First-principles data

DFT-HSE06 run on Li₂PbGeS₃Se in Cm, monoclinic, under biaxial strain of -2% in the (010) plane finished: theoretical E_g = 2.77 eV
DFT (LDA) run on MgScTi in P3m1, trigonal finished: theoretical E_g = 0.00 eV
r2SCAN50 run on SnGe₃S₈ in P4̄, tetragonal, in the unit cell of SnGe₃Se₈ finished: theoretical E_g = 5.92 eV
DFT-PBEsol run on MgCd₄SeTe₄ in Imm2, orthorhombic, in the unit cell of MgZn₄SeTe₄ finished: theoretical E_g = 1.21 eV
HSE12s run on CoCuGa₂ in I4̄m2, tetragonal finished: theoretical E_g = 0.00 eV
DFT-r2SCAN run on GaAlSb₂ in R3m, rhombohedral, under an applied pressure of 2 GPa finished: theoretical E_g = 0.79 eV
DFT-PBEsol run on MgZnCd₅Te₇ in Cm, monoclinic, under an applied pressure of 1 GPa finished: theoretical E_g = 0.97 eV
DFT-HSE06 run on LuTaO₄ (lutetium tantalate) in Cmc2₁, orthorhombic finished: theoretical E_g = 5.10 eV
r2SCAN+SOC run on CaCuO₂ in P4/mmm, tetragonal finished: theoretical E_g = 0.00 eV [expt.: band gap = 1.5 eV]
DFT-HSE06 run on SrAgSn in Imm2, orthorhombic finished: theoretical E_g = 0.00 eV
DFT-PBEsol run on Ca₂Au₂PSb in P3m1, trigonal finished: theoretical E_g = 0.00 eV
DFT-PBEsol run on AlGa₂PAs₂ in I4̄m2, tetragonal, [100] axis strained uniaxially by +2% finished: theoretical E_g = 1.13 eV
DFT-HSE06 run on ZnIn3SbTe4 in P1, on the lattice of ZnIn3AsTe4 finished: theoretical E_g = 1.58 eV
DFT-PBEsol run on Pb₂Ge₃ in Imma, orthorhombic, in the unit cell of Sn₂Ge₃ finished: theoretical E_g = 0.00 eV
vdW-DF-cx run on In3AlSb2As2 in C2, at 1 GPa finished: theoretical E_g = 0.17 eV
DFT-HSE06 run on In₂Al₄N₅As in Cm, monoclinic finished: theoretical E_g = 0.00 eV
DFT-r2SCAN run on MgPb2Sn2Se5 in R3m, on the lattice of MgCd2Sn2Se5 finished: theoretical E_g = 0.00 eV
HSE06+D3 run on RhClI₂ in C2/m, monoclinic finished: theoretical E_g = 2.01 eV
DFT-HSE06 run on NaScS₂O₈ in P3̄m1, trigonal finished: theoretical E_g = 6.06 eV
DFT-r2SCAN run on MgIn₂GeN₄ in I4̄, tetragonal, in the unit cell of MgGa₂GeN₄ finished: theoretical E_g = 2.04 eV
GW (G0W0 from PBE) run on Rb₂InBiBr₅Cl in P1, triclinic finished: theoretical E_g = 3.05 eV
PBEsol+DMFT run on RuO2 in P42/mnm, +1.5% uniaxial strain along [100], other dimensions held finished: theoretical E_g = 0.00 eV [expt.: unstrained RuO2 (rutile, P42/mnm): band gap = 0 eV (metallic, no gap)]
DFT-r2SCAN run on HfTi₄S₃Se₇ in P3m1, trigonal, in the unit cell of HfSn₄S₃Se₇ finished: theoretical E_g = 0.21 eV
DFT (LDA) run on CdAlF₆ in R3̄m, rhombohedral, in the unit cell of CdTlF₆ finished: theoretical E_g = 0.00 eV
DD-r2SCANH run on ZnS (zinc sulfide) in P3m1, trigonal, under biaxial strain of -0.5% in the (101̄0) plane finished: theoretical E_g = 3.93 eV [expt.: unstrained ZnS (phase not stated): band gap = 3.7 eV (0 K)]
evGW0@r2SCAN run on Ba₂Te₂SeS in P1, triclinic, under biaxial strain of -1.2% in the (001) plane finished: theoretical E_g = 1.88 eV
PBEsol+SOC run on FeZn in Pm-3m finished: theoretical E_g = 0.00 eV
DFT-HSE06 run on GaAl2BN4 in I-42m finished: theoretical E_g = 4.37 eV
DFT-HSE06 run on ScGaAl₂N₄ in Cmmm, orthorhombic finished: theoretical E_g = 3.48 eV
DFT-HSE06 run on NiCd in Pnma finished: theoretical E_g = 0.00 eV
DFT-PBEsol run on AgPbCl₃ in Pm, monoclinic finished: theoretical E_g = 2.47 eV
DFT-HSE06 run on wurtzite magnesium selenide, (0001) biaxial strain, ε_∥ = +2%, ε_⊥ = 0 finished: theoretical E_g = 3.39 eV [expt.: unstrained MgSe (zincblende, F-43m): band gap = 4.0 eV]